First-principles data

At the r2SCAN level, a Ge-for-P substitution (Ge_P) (next to 5 Nb and 1 Ta) in Ta2Nb4As3P3 in Cm (1 in 9) shows a cell parameter a of 12.09 Å, a cell length b of 3.415 Å, a unit-cell edge length c of 10.17 Å, a ⟨d⟩ from the doped site to its 6 NNs of 2.615 Å and a relative change in volume per atom of 0.589 %.

According to r2SCAN+rVV10, Ga2SeS in R-3m has a theoretical max. energy gap near EF of 1.448 eV and a theoretical HOMO-LUMO gap of 1.448 eV.

At the HSEsol level, Sc2ZrCo3 in P4/mmm shows a DOS within ~0.2 eV of EF of 0.321 states/eV per atom, a spin polarization near the Fermi level of 31.56 % and a maximum spin magnetic moment on a single atom of 1.462 Bohr magnetons.

According to MACE-MPA-0 (machine-learned potential), a Ge-for-Ga substitution (Ge_Ga) (site 2 of 3) in Ga6AlSb7 in Imm2 (1 in 12) has a substitution energy of 0.79 eV.

At the PBEsol level, the (010) surface of Cu2HgIn2S5 in Cm (3.9 Å film) shows an E_vac − E_CBM of 4.14 eV.

At the BEEF-vdW level, a Sn-for-Ga substitution (Sn_Ga) (site 1 of 5) in Ba2CuGa7 in Cmm2 (1 in 21) (remark: doubtful) shows a DOS within ~0.4 eV of EF of 0.347 states/eV per atom.

According to HISS, the SrAs (100) surface in Immm (11.4 Å film) has an E_vac − E_VBM of 3.27 eV.

According to OFR2, K5AuO2Te in P4/mmm has an electron band mass of 0.94 mₑ.

According to r2SCAN, a Ni-for-Cu substitution (Ni_Cu) in Y2Rh3Cu in R-3m (1 in 4) has a substitution energy of -0.21 eV.

According to HISS, rock-salt HfC in Fm-3m has a DOS within ~0.4 eV of EF of 0.086 states/eV per atom.

At the PET-OMat-S (machine-learned potential) level, Zr2Ir in I4/mcm shows a V/N of 20.5 Å³/atom.

According to r2SCAN, the VRh2 (010) surface in Pnma (8.1 Å film) has a DOS within ~0.2 eV of EF of 0.882 states/eV per atom.

At the PBEsol level, Al substituting for Ge (site 2 of 2) in Pd2Ge in P31m (1 in 9) shows a substitution energy of -0.64 eV.

At the PBEsol level, the Fe2HfSi2 (010) surface in Pbcm (10.4 Å film) (remark: doubtful) shows a DOS within ~0.2 eV of EF of 0.613 states/eV per atom, a spin polarization near the Fermi level of -7.95 % and a maximum spin magnetic moment on a single atom of 1.304 Bohr magnetons.

At the r2SCAN+D3(BJ) level, TiMoSe4 in Cm shows a DOS within ~0.4 eV of EF of 0.559 states/eV per atom.

According to LDA (VWN), the (110) surface of Heusler ZrNi2Ga in Fm-3m (8.5 Å film) (remark: doubtful: it includes the strain energy of another functional's geometry) has a surface energy of 1.91 J/m^2.